Calculated properties

SmZn4 (space group C2/m, monoclinic) by DFT-PBE -> formation energy -0.3 eV per atom
Rb3WTe4 (space group Cmcm, orthorhombic) by r²SCAN+rVV10 -> formation energy -0.7 eV per atom
Sc2Ir3Si5 (space group C2/c, monoclinic) by DFT-r2SCAN -> formation energy -0.9 eV per atom
CsMn2Sb2 (space group I4/mmm) by DFT-PBE -> formation energy -0.1 eV per atom